{"compound": "KBa7V4O16TeI", "space_group": "P1", "system": "(-111) surface", "method": "r2SCAN", "γ_surf [J/m²]": 0.46}
{"compound": "cubic Ru2TaIn(110) surface", "space_group": "Fm-3m, #225", "method": "r²SCAN+rVV10", "γ_surf [J/m²]": 2.68}
{"compound": "triclinic Cs6NaPb5Br18(010) surface", "space_group": "P-1, #2", "method": "r²SCAN+rVV10", "γ_surf [J/m²]": 0.25}
{"compound": "La5Th3Ge6", "space_group": "Amm2", "system": "(104) surface", "method": "r2SCAN", "γ_surf [J/m²]": 0.91}
{"compound": "ZnBe3O4", "space_group": "I-42m", "system": "(110) surface", "method": "r2SCAN", "γ_surf [J/m²]": 1.33}
{"compound": "BaCuSeF", "space_group": "P4/nmm", "system": "(101) surface", "method": "r2SCAN", "γ_surf [J/m²]": 0.48}
{"compound": "orthorhombic GeOF2(011) surface", "space_group": "Pnma, #62", "method": "r²SCAN+rVV10", "γ_surf [J/m²]": 0.39}
{"compound": "orthorhombic Cd2Be3Se4S(530) surface", "space_group": "Cmc2_1, #36", "method": "r²SCAN+rVV10", "γ_surf [J/m²]": 0.55}
{"compound": "CuVS3", "space_group": "Pmn21", "system": "(010) surface", "method": "r2SCAN", "γ_surf [J/m²]": 0.05}
{"compound": "ScW2Mo", "space_group": "P3m1", "system": "(10-10) surface", "method": "r2SCAN", "γ_surf [J/m²]": 2.54}
{"compound": "hexagonal LiCu3AlSbO6(11-21) surface", "space_group": "P6_322, #182", "method": "r2SCAN", "remark": "may be polar", "γ_surf [J/m²]": 1.27}
{"compound": "LaAuSb", "space_group": "P63/mmc", "system": "(10-12) surface", "method": "r2SCAN", "γ_surf [J/m²]": 0.84}
{"compound": "monoclinic PbCdBr4(010) surface", "space_group": "P2/c, #13", "method": "r²SCAN+rVV10", "γ_surf [J/m²]": 0.31}
{"compound": "monoclinic SrHfSiO5(100) surface", "space_group": "C2/c, #15", "method": "r2SCAN", "γ_surf [J/m²]": 0.74}
{"compound": "orthorhombic IrPtB(100) surface", "space_group": "Pnma, #62", "method": "r²SCAN+rVV10", "γ_surf [J/m²]": 2.12}
{"compound": "cubic La2Th2Ge3(301) surface", "space_group": "I2_13, #199", "method": "r2SCAN", "γ_surf [J/m²]": 1.12}
{"compound": "tetragonal Nb2B(312) surface", "space_group": "I4/mcm, #140", "method": "r2SCAN", "γ_surf [J/m²]": 2.91}
{"compound": "Rb2CdO2", "space_group": "Pbcn", "system": "(001) surface", "method": "r²SCAN+rVV10", "remark": "perhaps lowered by a distortion", "γ_surf [J/m²]": 0.55}
{"compound": "TbGeSe3", "space_group": "P21/c", "system": "(010) surface", "method": "r²SCAN+D4", "γ_surf [J/m²]": 0.47}
{"compound": "KNaCa3Co8Ge8", "space_group": "I4mm", "system": "(001) surface", "method": "r²SCAN+rVV10", "γ_surf [J/m²]": 0.22}
{"compound": "triclinic BiHf4Zr3O16(001) surface", "space_group": "P1, #1", "method": "r2SCAN", "remark": "may be polar", "γ_surf [J/m²]": 1.36}
{"compound": "rhombohedral Cu3HfTa3O12(02-21) surface", "space_group": "R-3, #148", "method": "r2SCAN", "γ_surf [J/m²]": 1.20}
{"compound": "cubic Co4SnS8(210) surface", "space_group": "F-43m, #216", "system": "spin-restricted", "method": "r2SCAN", "γ_surf [J/m²]": 0.54}
{"compound": "scheelite-type NaBiMo2O8(112) surface", "space_group": "I-4, #82", "method": "r²SCAN+rVV10", "γ_surf [J/m²]": 0.57}